ωB97M-V//PBE0-D3(BJ) predicts that gaseous Ag(tfac) (tfac: trifluoroacetylacetonato) has a spin multiplicity of the lowest-energy spin state of 1.

r2SCAN molecular dynamics predicts that a PKA on the O sublattice of HfO2 (monoclinic baddeleyite structure, axes a < b < c, β = 99°, bonded to 3 Hf, 192-atom cell at 0 K, kicked along [-1 -0.35 0.36], 68° from pointing at a bonded neighbour, on a line that passes 0.8 Å from the Hf atom 3.5 Å ahead, one trajectory after a recoil of 35.7 eV) has an excess potential energy over the defect-free crystal at t = 27.79 fs of 21.58 eV, an excess potential energy over the defect-free crystal at t = 41.91 fs of 20.83 eV, an excess potential energy over the defect-free crystal at t = 62.29 fs of 23.47 eV, an excess potential energy over the defect-free crystal at t = 93.77 fs of 20.92 eV, an excess potential energy over the defect-free crystal at t = 139.63 fs of 19.41 eV and an excess potential energy over the defect-free crystal at t = 211.29 fs of 17.45 eV.

scalar-relativistic MP2 predicts that an isolated pair of neutral Rb atoms (lowest electronic state found, head-on collision, by centre-of-mass energy) (remark: not checked against measurements) has a closest-approach distance at 1 eV of 2.670 Å, a closest-approach distance at 3 eV of 2.315 Å, a closest-approach distance at 10 eV of 1.928 Å, a closest-approach distance at 30 eV of 1.575 Å, a closest-approach distance at 100 eV of 1.202 Å and a closest-approach distance at 300 eV of 0.894 Å.

r2SCAN+rVV10 on rescaled r2SCAN geometries predicts that the B_i defect in Mo (Im-3m) (lowest-energy site, B coordinated by 6 Mo, B from B2H6 with H2 released) (remark: the same calculation in r2SCAN missed its lab check on heats of solution) has a solution energy E_sol excluding zero-point energy of 1.79 eV and an E_sol incl. r2SCAN ZPE of 1.48 eV.

RPBE//rev-vdW-DF2 predicts that the reaction cyclo[CCHCHCHCH]* → CHCHCHCCH* on Si-terminated MnP-type RhSi(011) (axes b < a < c) has an energy barrier for the surface reaction from the adsorbed initial state of 1.34 eV.

DFT (PBEsol) gives rutile TiO2 with 2 Al for Ti and 1 O vacancy in 8 formula units (lowest arrangement found, (110) film at -1% biaxial strain, space group Cm, the ideal rutile cell's axes a ≤ b) (remark: not checked against measurements; undoped rutile TiO2 comes out much too soft; includes local shifts around the defects) a mean Ti polar displacement ⟨ua⟩ of 0.052 Å, a mean polar off-centring of titanium along the b axis of 0.052 Å and an avg. Ti polar shift ∥ c of 0.039 Å.

HSE06 hybrid DFT gives substitutional N at the O site in a-InGaZnO with In:Ga:Zn = 4:2:3 (oxygen site, original nearest neighbors: Ga 1.80 Å, Zn 1.89 Å, In 2.14 Å) (remark: a learned potential made the glass; not checked against measurements, and a related check on crystals missed; the RPA puts such levels lower in energy; one site in one model) a (+/-) thermodynamic transition level below the conduction band edge of 0.90 eV.

r2SCAN-D4/SMD//B3LYP-D4 predicts that the aqueous cleavage of the Si-H bond of SiH(SiH3)2-H (a cluster model of silicon) by HF with HCl (microsolvated by 3 additional H2O, c(preassociated etchant) = 1 mol/L, direct path without an adduct) (remark: this method missed its lab check; the change with temperature is unreliable) has a log10 of the Eyring rate constant per bond (s⁻¹) at 80 °C and 1 M preassociated etchant of -1.3.

ωB97M-V/C-PCM//B3LYP-D4 predicts that Si-O bond breaking by aqueous F⁻ etchant in the Si(OH)3-OAl(OH)2(H2O) cluster model of Al silicate (associative attack at 1 molar etchant, with 3 more water molecules included explicitly) (remark: this method missed its lab check; includes the metal's uptake of water; the metal may hold too few waters; forms with a further bridge, which can be much lower, were left out) has a Gibbs free energy of association of the separated reactants into the reactant complex at 25 °C of -26.6 kJ mol⁻¹, a ΔG‡(TS1) vs. separated reactants (Si–F formation, 25 °C) of 40.7 kJ mol⁻¹, a G_rel of the intermediate (adduct, 25 °C, separated reactants as reference) of -11.5 kJ mol⁻¹, a Gibbs energy at 25 °C of the second transition state, where the silicon–oxygen bond breaks, referenced to infinitely separated reactants of -6.0 kJ mol⁻¹ and a G(product complex) − G(separated reactants) at 25 °C of -26.7 kJ mol⁻¹.

unimolecular rate theory on CCSD(T)//PBE0-D3(BJ) gives gaseous CH3CHCHN(CH3)CH3 (partial pressure 10 Pa in 100 Pa of N2) (remark: the same calculation in ωB97M-V missed its lab check on main-group rates; faster routes may be missing) an upper-limit log10 k_tot (k_tot in s⁻¹), single-step unimolecular dissociation, all channels, 100 °C of -19.4, an upper-limit log10 k_tot (k_tot in s⁻¹), single-step unimolecular dissociation, all channels, 200 °C of -11.3, an upper-limit log10 k_tot (k_tot in s⁻¹), single-step unimolecular dissociation, all channels, 300 °C of -6.1, an upper-limit log10 k_tot (k_tot in s⁻¹), single-step unimolecular dissociation, all channels, 400 °C of -2.4 and a lower bound on the temperature at which the total one-step unimolecular decomposition rate reaches 0.01 s⁻¹ of 410 °C.

HSE06 on r2SCAN geometries predicts that the nearest metal to an H on metal at interstitial H (charge -1) in non-crystalline In–Ga–Zn oxide with [In]:[Ga]:[Zn] = 2:1:1 (remark: such values missed their lab check; a learned potential made the glass; some sites include a lasting rearrangement of the glass; most sites probably have a lower form) has an arithmetic mean of the unsigned ⁶⁷Zn quadrupole couplings C_Q (eQV_zz/h) at 10 such zinc sites of 20.3 MHz, an unsigned ⁶⁷Zn QCC (C_Q), min. over 10 Zn sites of 9.5 MHz, a ⁶⁷Zn NMR quadrupolar coupling magnitude abs(C_Q), highest of 10 Zn sites of 31.9 MHz, a SD (1σ) of abs(C_Q) for ⁶⁷Zn over 10 Zn sites of 7.9 MHz, an absolute ⁷¹Ga C_Q (mean of 7 sites where that metal is Ga) of 16.7 MHz and a smallest absolute ⁷¹Ga NQCC (C_Q) across 7 sites where that atom is Ga of 2.9 MHz.

ωB97M-V//ωB97X-D3(BJ) gives MoF4Cl⁻(g) → MoF4⁻(g) + Cl(g) (remark: not checked against measurements) a ΔE_diss(0 K) of 3.81 eV.

r2SCAN+rVV10 predicts that the reaction Si-O + HF → Si-F + H-O of one molecule with one Si-O bond in MgSiO3 (amorphous) (at one 1.65 Å bond picked for a low transition state, with the attacked Si bonded to 4 O, and the leaving O to 1 Si and 2 Mg at angles of 93° and 113° to the bond, in the product) (remark: a learned potential made the glass; other bonds change too; the molecule splits at another bond first) has a net Bader charge of the silicon atom under attack of 3.23 e, a leaving O Bader charge of -1.47 e, an atoms-in-molecules (AIM) net charge of the molecule's fluorine of -0.90 e and a Bader charge of the transferred hydrogen of 0.62 e.

r2SCAN meta-GGA gives a Ga atom (bonded to 4 O; 3.83 Å from the defect) at an O vacancy holding two H (charge +2; as one H on metal and a hydroxyl; the missing O was bonded to 2 Ga and 1 Zn; nearest metals Ga at 1.8 Å, Ga at 1.9 Å, Zn at 2.3 Å, Zn at 2.7 Å and Zn at 3.6 Å) in amorphous Ga-Zn oxide (Ga:Zn = 1:2) (remark: such values missed their lab check; a learned potential made the glass) a ⁷¹Ga quadrupole coupling C_Q (eQV_zz/h) of 9.4 MHz and an electric field gradient asymmetry parameter of 0.68.

r2SCAN ΔSCF on r2SCAN+rVV10 geometries gives a Cl atom (bonded to Si) of intact adsorbed SiCl4 on pristine NiSi(010) in the Pnma setting with b as the smallest lattice parameter (adsorbed at a surface density of 0.89 × 10¹⁴ per cm²) (remark: its lab check passed, but had no case like this; the thin slab distorts; the surface is metastable, as it has a lower form; at best metastable, as a reacted form is lower; a charge-transfer final state, so the main line may lie higher) an EB(Cl 2p3/2) (EF = 0, calibrated to one experimental line) of 199.56 eV.

LAK ΔSCF on r2SCAN geometries predicts that an O atom (neighbours Ga at 1.81 Å (which has 4 O), Ga at 1.81 Å (4 O), In at 2.46 Å (5 O); 2.62 Å from the defect) at interstitial H (charge -1; as H on metal; nearest metals In at 1.9 Å, In at 2.0 Å, Ga at 3.2 Å, Ga at 3.3 Å and Ga at 3.4 Å) in a-InGaZnO4 (remark: not checked against measurements; a learned potential made the glass; usually not the lowest form at this charge; includes a lasting rearrangement of the glass; without the cell's charged background, about 0.2 eV higher per unit of positive charge) has an oxygen 1s core-level binding energy minus its mean value in the film without defects of 0.20 eV.